Task: estimate the r2SCAN+rVV10 result for monoclinic PtSiO₃ in C2/m, #12.
Answer: density 7.555 g/cm³, mean distance to the nearest neighbour 1.732 Å, lattice constant a 12.48 Å, lattice constant b 2.949 Å, lattice constant c 6.839 Å and β of the conventional cell 108.8 °

Q: What does r2SCAN meta-GGA give for cubic IrGa₂ in Fm3̄m, #225 (remark: doubtful: two programs disagree under PBEsol)?
A: The density is 10.85 g/cm³.

Task: estimate the r2SCAN meta-GGA result for monoclinic RhInO₄ in P2₁/c, #14.
Answer: density 6.726 g/cm³, mean distance to the nearest neighbour 1.961 Å, lattice constant a 5.658 Å, lattice constant b 4.725 Å, lattice constant c 5.497 Å and β of the conventional cell 108.8 °

Q: What does r2SCAN meta-GGA give for Cs3RbHFBr2 in Pm?
A: The density is 3.757 g/cm³, the mean distance to the nearest neighbour is 3.155 Å, the lattice constant a is 8.054 Å, the lattice constant b is 4.682 Å, the lattice constant c is 8.227 Å and the β of the conventional cell is 108.9 °.

Task: estimate the HSE06 hybrid DFT result for cubic KAg₃ZrSe₄ in P4̄3m, #215 (+1.6% axial strain in the [110] direction).
Answer: density 4.600 g/cm³, mean distance to the nearest neighbour 2.662 Å, shortest distance from Se to its first shell of neighbours 2.527 Å, longest distance from Se to its first shell of neighbours 3.136 Å and mean transverse strain -0.724 %

Task: estimate the r2SCAN meta-GGA result for CuGa3As2Se2 in P-4m2.
Answer: density 5.398 g/cm³, mean distance to the nearest neighbour 2.428 Å, lattice constant a 3.980 Å, lattice constant c 11.27 Å and mean distance from the Ga site to its 4 nearest neighbours 2.449 Å

Task: estimate the r2SCAN meta-GGA result for tetragonal caesium niobate in P4mm, #99.
Answer: density 5.035 g/cm³, mean distance to the nearest neighbour 2.113 Å, lattice constant a 3.833 Å, lattice constant c 6.148 Å and mean distance from the Cs site to its 12 nearest neighbours 3.334 Å

Q: What does r2SCAN meta-GGA give for Ti2RhPdGa2 in P-6m2?
A: The density is 8.352 g/cm³, the mean distance to the nearest neighbour is 2.540 Å, the lattice constant a is 4.408 Å, the lattice constant c is 5.251 Å and the mean distance from the Rh site to its 11 nearest neighbours is 2.722 Å.

Task: estimate the HSE06 hybrid DFT result for orthorhombic CuAgGa₄As₂S₄ in C222, #21.
Answer: density 4.745 g/cm³, mean distance to the nearest neighbour 2.370 Å, lattice constant a 5.492 Å, lattice constant b 16.90 Å, lattice constant c 5.493 Å and mean distance from Cu to its 4 nearest neighbours 2.351 Å

Q: What does rVV10 give for WVS3Te in P3m1?
A: The density is 6.295 g/cm³, the mean distance to the nearest neighbour is 2.466 Å, the lattice constant a is 3.305 Å, the lattice constant c is 12.79 Å and the mean distance from the W site to its 6 nearest neighbours is 2.462 Å.

Task: estimate the r2SCAN meta-GGA result for Cs5H4F in R-3m.
Answer: density 3.672 g/cm³, mean distance to the nearest neighbour 3.133 Å, lattice constant a 4.439 Å, lattice constant c 54.67 Å and mean distance from the Cs site to its 6 nearest neighbours 3.145 Å

Q: What does DFT (PBEsol) give for rhombohedral Mn₃W₃Si₂ in R32, #155?
A: The density is 12.62 g/cm³, the mean distance to the nearest neighbour is 2.381 Å, the lattice constant a is 6.619 Å, the lattice constant c is 8.037 Å, the mean distance from Mn to its 14 nearest neighbours is 2.708 Å and the mean distance from W to its 14 nearest neighbours is 2.718 Å.

Q: What does r2SCAN meta-GGA give for monoclinic BeMgCd₂TeSe₃ in Cm, #8?
A: The density is 4.893 g/cm³, the mean distance to the nearest neighbour is 2.437 Å, the lattice constant a is 8.473 Å, the lattice constant b is 8.388 Å, the lattice constant c is 5.946 Å and the β of the conventional cell is 90.70 °.

Task: estimate the r2SCAN+D3(BJ) result for monoclinic Al₄Ga₂N₃P₃ in Cm, #8.
Answer: density 3.517 g/cm³, mean distance to the nearest neighbour 2.030 Å, lattice constant a 5.996 Å, lattice constant b 10.40 Å, lattice constant c 6.117 Å and β of the conventional cell 108.9 °

Task: estimate the r2SCAN meta-GGA result for tetragonal TiRhAl₅ in P4/mmm, #123.
Answer: density 4.244 g/cm³, mean distance to the nearest neighbour 2.576 Å, lattice constant a 4.119 Å, lattice constant c 6.589 Å and mean distance from the Rh site to its 8 nearest neighbours 2.484 Å

Task: estimate the r2SCAN meta-GGA result for hexagonal Ti₂HfC in P6₃/mmc, #194.
Answer: density 7.756 g/cm³, mean distance to the nearest neighbour 2.360 Å, lattice constant a 3.067 Å, lattice constant c 15.05 Å and mean distance from the Hf site to its 12 nearest neighbours 3.101 Å

Q: What does DFT (PBEsol) give for tetragonal Ag₄TiS₄ in I4̄2m, #121?
A: The density is 5.351 g/cm³, the mean distance to the nearest neighbour is 2.398 Å, the lattice constant a is 5.901 Å, the lattice constant c is 10.83 Å and the mean distance from the S site to its 5 nearest neighbours is 2.468 Å.

Q: What does r2SCAN meta-GGA give for monoclinic CsKAs₂O₄ in C2, #5?
A: The density is 3.942 g/cm³, the mean distance to the nearest neighbour is 2.046 Å, the lattice constant a is 7.434 Å, the lattice constant c is 5.250 Å, the β of the conventional cell is 120.1 ° and the mean distance from the As site to its 4 nearest neighbours is 1.933 Å.

Task: estimate the r2SCAN meta-GGA result for tetragonal Hf₈CuRuRh₂ in I4/mmm, #139.
Answer: density 13.43 g/cm³, mean distance to the nearest neighbour 2.815 Å, lattice constant a 4.585 Å and mean distance from the Hf site to its 14 nearest neighbours 3.099 Å

Q: What does r2SCAN meta-GGA give for rhombohedral Ga₄AlN₃Sb₂ in R3m, #160?
A: The density is 5.851 g/cm³, the mean distance to the nearest neighbour is 2.188 Å, the lattice constant a is 3.146 Å, the lattice constant c is 58.73 Å and the mean distance from the N site to its 4 nearest neighbours is 1.932 Å.

Task: estimate the r2SCAN meta-GGA result for tetragonal Hf₂NbAl in P4/mmm, #123.
Answer: density 10.27 g/cm³, mean distance to the nearest neighbour 2.965 Å, lattice constant a 4.413 Å, lattice constant c 3.960 Å and mean distance from the Nb site to its 12 nearest neighbours 3.017 Å

Q: What does r2SCAN meta-GGA give for Cu7Si in Fm-3m (-0.5% uniaxial strain along [110])?
A: The density is 8.543 g/cm³, the mean distance to the nearest neighbour is 2.522 Å, the shortest distance from Si to its first shell of neighbours is 2.522 Å, the longest distance from Si to its first shell of neighbours is 2.536 Å and the mean transverse strain is 0.161 %.

Task: estimate the r2SCAN meta-GGA result for cubic Ti₃AuN in Pm3̄m, #221 (+3% (001) biaxial strain).
Answer: density 8.140 g/cm³, mean distance to the nearest neighbour 2.237 Å, shortest distance from N to its first shell of neighbours 2.012 Å, longest distance from N to its first shell of neighbours 2.120 Å and strain normal to the (001) plane -2.258 %

Task: estimate the DFT (PBEsol) result for tetragonal Au₂ZnCl₄ in I4̄2m, #121.
Answer: density 5.434 g/cm³, mean distance to the nearest neighbour 2.344 Å, lattice constant a 6.203 Å, lattice constant c 9.548 Å and mean distance from the Au site to its 4 nearest neighbours 2.531 Å